{"compound": "amorphous indium gallium oxide with an atomic In:Ga ratio of 1:2", "system": "Ga atom (bonded to 5 O at 1.86 to 2.06 Å) (the higher in coupling of 2 such), quenched, defect-free, sample ID 8", "method": "LAK on r²SCAN geometries", "remark": "such values missed their lab check; a learned potential made the glass", "NQCC C_Q for Ga-71 [MHz]": -10.1}
{"compound": "wurtzite GaN", "space_group": "P63mc", "system": "Cd on Ga's site next to Sn on Ga's site, charge +1, spin 1/2, about Cs symmetry, nucleus: N with 3 Ga at 1.95 Å and 1 Cd at 2.25 Å, with the most spin", "method": "HSE06", "a_iso(¹⁴N) [MHz]": 20.8, "¹⁴N anisotropic hyperfine constant b (A∥ = a + 2b) [MHz]": 27.7, "CQ(¹⁴N) [MHz]": 3.90, "asymmetry of the EFG tensor": 0.01, "site spin magnetisation (Voronoi-cell integration) [electrons]": 0.573, "net s-electron spin within the atom's projector augmented-wave sphere [electrons]": 0.015}
{"compound": "gaseous SbCl3(thf)", "system": "name: trichloro(tetrahydrofuran)antimony", "method": "G0W0@ωB97X-D3(BJ)//ωB97X-D3(BJ)", "remark": "not checked against measurements", "binding energy of the occupied level numbered 14 from the HOMO, degenerate sets counted once [eV]": 15.1, "binding energy of the occupied level numbered 15 from the HOMO, degenerate sets counted once [eV]": 16.1, "binding energy of the occupied level numbered 16 from the HOMO, degenerate sets counted once [eV]": 17.1, "binding energy of the occupied level numbered 17 from the HOMO, degenerate sets counted once [eV]": 17.5, "binding energy of the occupied level numbered 18 from the HOMO, degenerate sets counted once [eV]": 18.1, "binding energy of the occupied level numbered 19 from the HOMO, degenerate sets counted once [eV]": 20.1}
{"compound": "hydroxylated bixbyite In2O3(111), with 3.4 bridging OH per nm²", "system": "O atom (in C2H5O; bonded to C, and to 2 In of the surface) of the adsorbed product of the step OH* + EtOH → OEt* + H2O, coverage 0.56 per nm²", "method": "r²SCAN ΔSCF on r²SCAN+rVV10 geometries", "remark": "the product may have lower forms", "EB(O 1s) (adsorbate-free surface E_vac = 0, calibrated to one experimental line) [eV]": 534.98, "O 1s core-level shift with respect to the substrate line [eV]": 1.11, "O 1s XPS shift due to initial-state effects, measured from the substrate's own peak [eV]": 0.26, "final-state contribution to the O 1s core-level shift relative to the substrate peak [eV]": 0.85}
{"compound": "a single Bi adatom on Si(111), with one H on each top Si atom", "method": "transition-state theory on rev-vdW-DF2", "remark": "the same calculation in r2SCAN+rVV10 missed its lab check on barriers; the search for paths was incomplete; it has partly or wholly broken a bond of the surface; assumes that the spin changes freely along the path; the prefactor is assumed, and may be tenfold off", "Γ_hop per path in the easiest direction at 25 °C [s⁻¹]": 1.4e-06, "Γ_hop per path in the easiest direction at 100 °C [s⁻¹]": 0.0096, "Γ_hop per path in the easiest direction at 250 °C [s⁻¹]": 250, "Γ_hop per path in the easiest direction at 400 °C [s⁻¹]": 76000}
{"compound": "amorphous indium zinc oxide with an atomic In:Zn ratio of 1:5", "system": "O atom (bonded to 4 Zn at 1.92 to 2.06 Å), quenched, defect-free, sample ID 6", "method": "LAK on r²SCAN geometries", "remark": "such values missed their lab check; a learned potential made the glass; the sign means little, as η is near 1", "¹⁷O QCC (C_Q) [MHz]": -2.08}
{"compound": "CH3C(CH2)CH3* → CH3C(CH2)CH2* + H* on η2-CuAl(001) (Al/Cu-terminated, axis convention b < c < a)", "method": "r²SCAN+rVV10//rev-vdW-DF2", "remark": "the same calculation in rev-vdW-DF2 missed its lab check", "activation barrier relative to the adsorbed reactant [eV]": 1.27, "Ea,app (from the gas-phase reactant) [eV]": 0.17}
{"compound": "bond-breaking step that turns adsorbed CHCNH into adsorbed CHCN plus hydrogen adatom on Co/Si-terminated CoSi2(110)", "method": "r²SCAN+rVV10//rev-vdW-DF2", "remark": "not checked against measurements", "reaction energy with each species adsorbed separately [eV]": -0.18}